Calculated properties

According to HSE, Au3Ba2Ge (Pmm2, #25) has a heat of formation of -0.66 eV/atom.

According to GGA-PBEsol, In2MgN4Zr (I-42m, #121) has a stiffness matrix element C13 of 115.3 GPa, a stiffness matrix element C33 of 168.3 GPa, a stiffness matrix element C44 of 66.84 GPa, a Hill-averaged Poisson ratio of 0.342, a polycrystalline longitudinal sound velocity of 5.906 km/s and a transverse acoustic velocity vT in polycrystalline form of 2.897 km/s.

According to LDA+U, MnO6SnSr2 (I4/m, #87) (+2.4% biaxial strain in the (001) plane, other dimensions held) has a maximum local spin moment of 2.919 μB.

At the SevenNet-l3i5 (machine-learned potential) level, ScZrNi2 (Fm-3m) (remark: without LO-TO splitting) shows a highest phonon wavenumber at q = 0 (without LO–TO splitting) of 205 cm^-1.

According to PET-OMAD-S (machine-learned potential), Ag2ZnZr (I-4m2, #119) (remark: without LO-TO splitting) has a highest phonon wavenumber at q = 0 (without LO–TO splitting) of 197 cm^-1.

At the LAK level, CuP3Si2 (Imm2, #44) (remark: doubtful: the gap is so narrow that the bands may be crossed or inverted) shows a calculated smallest direct gap of 0.082 eV.

At the r²SCAN level, Mo6PtIr (Pm-3) shows a N(E) within ~0.2 eV of EF of 1.214 states/eV per atom.

According to GGA-PBEsol, AlMg2NaS4 (I-42m, #121) has an effective mass of electrons of 0.27 m₀.

According to MACE-MPA-0 (machine-learned potential), BaLaAgS3 (Cmcm) (-3% uniaxial strain along [001]) has a softest optical mode frequency at q = 0 (negative if unstable) of 43.68 cm^-1.

At the r²SCAN level, AlAsInP (R3m, #160) (+1% biaxial strain in the (0001) plane) shows a lattice parameter along the a axis of 4.137 Å, a cell parameter along the c axis of 19.91 Å, a density of 4.181 g/cm3, a mean nearest-neighbour (NN) spacing of 2.441 Å, a minimum distance from In to its nearest neighbors of 2.546 Å and a maximum first-shell In–neighbour separation r_max of 2.644 Å.

According to WC, CdK2S3SeSn (Cm, #8) has an effective mass of electrons of 0.26 m₀.

At the r²SCAN+D3(BJ)-ATM level, double perovskite Ba2ScTaO6 (Fm-3m) shows a total (electronic + ionic) dielectric constant of 36.4.